Simulation summary

cubic Ag₃Cl₄ (Pm3̄m) by r2SCAN meta-GGA → volume per atom 22.0 Å^3/atom
orthorhombic InNi₂Y₂ (Cmmm) by r2SCAN+rVV10 → E_f -0.53 eV atom⁻¹